When orthorhombic GdIr2Si [Pnma, orthorhombic] is calculated with PBE+U, the a is 7.098 Å, the cell length b is 7.044 Å and the c-axis length is 5.520 Å. We ran rigid-ion Morse (force field) on SnGeSiO6 [P2] and found that its minimum optical phonon frequency ω_min at the Γ point (imaginary modes negative) is -38.64 cm^-1. When trigonal Sc2YN3 [P-3m1, trigonal] is calculated with PET-MAD-S 1.6 (machine-learned potential) (remark: without LO-TO splitting), the highest phonon wavenumber at q = 0 (without LO–TO splitting) is 635 cm^-1. When cubic Sr3PbF8 [Pm-3m, cubic] is calculated with GGA-PBE, the ε(0) is 11.3.